Computed values

1. SnWO4 (P213): r2SCAN, with faces that a learned potential relaxed and DFT didn't E_form of a 5 nm particle from MLFF-relaxed slabs not re-relaxed in DFT -1.950 eV per atom
2. Li2Co12Ni7 intermetallic (P3m1, no. 156): r2SCAN, with faces that a learned potential relaxed and DFT didn't E_form of a 5 nm particle from MLFF-relaxed slabs not re-relaxed in DFT 0.180 eV per atom
3. Ca3Ni2O6 (R-3c): r2SCAN+U+rVV10, with faces that a learned potential relaxed and DFT didn't E_form of a 5 nm particle from MLFF-relaxed slabs not re-relaxed in DFT -2.167 eV per atom
4. δ1-molybdenum mononitride, face: (0 0 1): PBEsol, with faces that a learned potential relaxed and DFT didn't E_form of a 5 nm particle from MLFF-relaxed slabs not re-relaxed in DFT -0.317 eV per atom
5. Hg11Te12 (mercury telluride) (P-42m, no. 111): r2SCAN+rVV10, with faces that a learned potential relaxed and DFT didn't E_form of a 5 nm particle from MLFF-relaxed slabs not re-relaxed in DFT -0.045 eV per atom
6. K2Li4SrGe8Si16P24 (P4/m, no. 83): r2SCAN, with faces that a learned potential relaxed and DFT didn't E_form of a 5 nm particle from MLFF-relaxed slabs not re-relaxed in DFT -0.203 eV per atom
7. BaRuSi (barium ruthenium silicide) (P4/nmm, no. 129): r2SCAN, with faces that a learned potential relaxed and DFT didn't E_form of a 5 nm particle from MLFF-relaxed slabs not re-relaxed in DFT -0.451 eV per atom
8. Cu2MgSiSe4 (I-42m): PBEsol, with faces that a learned potential relaxed and DFT didn't E_form of a 5 nm particle from MLFF-relaxed slabs not re-relaxed in DFT -0.416 eV per atom
9. Sc5Mg2Hf2Ga4B16 (P-6m2, no. 187): r2SCAN, with faces that a learned potential relaxed and DFT didn't E_form of a 5 nm particle from MLFF-relaxed slabs not re-relaxed in DFT -0.543 eV per atom
10. Bi2Mg4O9 (bismuth magnesium oxide) (P-3c1, no. 165): PBEsol, with faces that a learned potential relaxed and DFT didn't E_form of a 5 nm particle from MLFF-relaxed slabs not re-relaxed in DFT -1.780 eV per atom
11. LaTi3Bi4 intermetallic (Fmmm, no. 69): r2SCAN+rVV10, with faces that a learned potential relaxed and DFT didn't E_form of a 5 nm particle from MLFF-relaxed slabs not re-relaxed in DFT -0.387 eV per atom
12. Ca3Mg2Ru2Si2 (calcium magnesium ruthenium silicide) (I4/mmm, no. 139): r2SCAN+rVV10, with faces that a learned potential relaxed and DFT didn't E_form of a 5 nm particle from MLFF-relaxed slabs not re-relaxed in DFT -0.270 eV per atom
13. CsTa20Te3Se5 (Cm): r2SCAN+rVV10, with faces that a learned potential relaxed and DFT didn't E_form of a 5 nm particle from MLFF-relaxed slabs not re-relaxed in DFT -0.233 eV per atom
14. MgSb6 (magnesium antimonide) (C2/m, no. 12): r2SCAN+rVV10, with faces that a learned potential relaxed and DFT didn't E_form of a 5 nm particle from MLFF-relaxed slabs not re-relaxed in DFT 0.156 eV per atom
15. B-Ta2O5 (C2/c): r2SCAN, with faces that a learned potential relaxed and DFT didn't E_form of a 5 nm particle from MLFF-relaxed slabs not re-relaxed in DFT -2.968 eV per atom
16. CrSb2O6 (C2/c, no. 15): r2SCAN+U, with faces that a learned potential relaxed and DFT didn't E_form of a 5 nm particle from MLFF-relaxed slabs not re-relaxed in DFT -1.711 eV per atom